{"formula": "tetragonal CaRhSi", "sg": "P4/nmm, no. 129", "xc": "PBEsol", "ΔEf [eV atom⁻¹]": -0.9}
{"formula": "tetragonal Cd2CoCu3Mg2", "sg": "P4/mmm, no. 123", "case": "superlattice with a 2 + 2 repeat", "xc": "PBEsol", "Poisson's ratio (Hill)": 0.341, "longitudinal wave velocity of the polycrystalline aggregate [km s⁻¹]": 4.360, "vt (polycrystal) [km s⁻¹]": 2.144, "ΘD (elastic) [K]": 291.5}
{"formula": "LaNiSnN", "sg": "P4/nmm", "xc": "r2SCAN-L", "density of states N(E) averaged over approximately EF ± 0.4 eV [states/eV per atom]": 0.416}
{"formula": "trigonal InSn", "sg": "P-3m1, no. 164", "case": "superlattice with a 2 + 2 repeat", "xc": "r2SCAN", "calculated VBM–CBM gap [eV]": 0.0, "measured": "InSn (phase not stated): band gap = 0 eV (a metal, no gap)"}
{"formula": "monoclinic Co2CuNi2PtSi6", "sg": "Pc, no. 7", "case": "superlattice with a 2 + 2 repeat", "xc": "BLYP", "density of states N(E) averaged over approximately EF ± 0.4 eV [states/eV per atom]": 0.464}
{"formula": "TaFe2Ni2Zn", "sg": "P-4m2", "case": "2 + 2 superlattice", "xc": "r2SCAN", "remark": "doubtful", "volume [A^3/atom]": 13}
{"formula": "orthorhombic GeMg2O6Sn", "sg": "Amm2, no. 38", "case": "superlattice with a 2 + 2 repeat", "xc": "revM11", "calculated VBM–CBM gap [eV]": 10.1}
{"formula": "monoclinic AuCs2CuSeTe", "sg": "C2/m, no. 12", "case": "superlattice with a 2 + 2 repeat", "xc": "PET-OMat-S+D3(BJ) (machine-learned potential)", "G_VRH [GPa]": 5.56, "E_Hill [GPa]": 14.86, "Poisson's ratio (Hill)": 0.335, "longitudinal wave velocity of the polycrystalline aggregate [km s⁻¹]": 2.085, "vt (polycrystal) [km s⁻¹]": 1.038, "ΘD (elastic) [K]": 102.0}
{"formula": "monoclinic AsCrMnP", "sg": "Pm, no. 6", "case": "superlattice with a 1 + 1 repeat", "xc": "HSE12", "calculated VBM–CBM gap [eV]": 0.0}
{"formula": "B2 MnNi", "sg": "Pm-3m, no. 221", "xc": "r2SCAN", "ΔEf [eV atom⁻¹]": -0.3}
{"formula": "orthorhombic PbPt5", "sg": "Cmmm, no. 65", "xc": "PBEsol", "ΔEf [eV atom⁻¹]": 0.0}
{"formula": "tetragonal O8Si2SnZr", "sg": "I-4, no. 82", "case": "superlattice with a 1 + 1 repeat", "xc": "MGGAC", "effective mass of electrons [mₑ]": 0.55}
{"formula": "orthorhombic GeNiRuSiSr", "sg": "Imm2, no. 44", "case": "superlattice with a 1 + 1 repeat", "xc": "PBEsol", "ΔEf [eV atom⁻¹]": -0.6}
{"formula": "Nb3Tl", "sg": "Pm-3n", "xc": "SG4", "ΔEf [eV atom⁻¹]": 0.1}
{"formula": "cubic NSc3Zn", "sg": "Pm-3m, no. 221", "xc": "HSE06", "calculated VBM–CBM gap [eV]": 0.0}
{"formula": "tetragonal AgRhW2", "sg": "P4/mmm, no. 123", "xc": "HSEsol", "density of states N(E) averaged over approximately EF ± 0.4 eV [states/eV per atom]": 0.639}
{"formula": "monoclinic BiBr2SbSr4", "sg": "P2/m, no. 10", "case": "superlattice with a 1 + 1 repeat", "xc": "mBEEF", "remark": "doubtful", "effective mass of electrons [mₑ]": 0.29}
{"formula": "AuIn2Sn2Sb", "sg": "P2/m", "case": "1 + 1 superlattice", "xc": "r2SCAN+D3(BJ)-ATM", "volume [A^3/atom]": 27}
{"formula": "orthorhombic Al2AsSb", "sg": "Cmmm, no. 65", "case": "superlattice with a 1 + 1 repeat", "xc": "PBEsol+D3(BJ)", "hole effective mass (harmonic mean over directions) [mₑ]": 0.362, "median photon energy of the optical transitions [eV]": 3.869}
{"formula": "monoclinic Cu4La2NiPt", "sg": "Pm, no. 6", "case": "superlattice with a 1 + 1 repeat", "xc": "HSE06", "density of states N(E) averaged over approximately EF ± 0.4 eV [states/eV per atom]": 0.378}
{"formula": "Ga2TeSe", "case": "sheet, two layers, turned 180°, Se over a hollow", "xc": "PBEsol+D3(BJ)", "remark": "doubtful", "EA [eV]": 3.8}
{"formula": "rhombohedral Ag3Ca4Cu3Ga2", "sg": "R-3m, no. 166", "case": "superlattice with a 1 + 1 repeat", "xc": "PBEsol", "density of states N(E) averaged over approximately EF ± 0.4 eV [states/eV per atom]": 0.497, "G_VRH [GPa]": 26.79, "E_Hill [GPa]": 70.80, "C11 [GPa]": 111.6, "C12 [GPa]": 49.45, "C13 [GPa]": 43.66}
{"formula": "orthorhombic Fe2InY2", "sg": "Cmmm, no. 65", "xc": "HSE06", "calculated VBM–CBM gap [eV]": 0.0}
{"formula": "orthorhombic IrRhSi2", "sg": "Pmn21, no. 31", "case": "superlattice with a 2 + 2 repeat", "xc": "PET-OMat-S (machine-learned potential)", "ΔEf [eV atom⁻¹]": -0.8}